r²SCAN run on Au at the fcc Cu Σ5 (310)[001] symmetric tilt GB, Cu substitutional site, 1.1 Å off the boundary plane, 1 solute/0.81 nm² (remark: this method missed its lab check) finished: impurity segregation energy with respect to the substitutional position in bulk Cu (negative = attractive) = -0.18 eV